At the GGA-PBE level, Li5Co2H13 in R-3 shows a calculated minimum direct energy gap of 1.91 eV.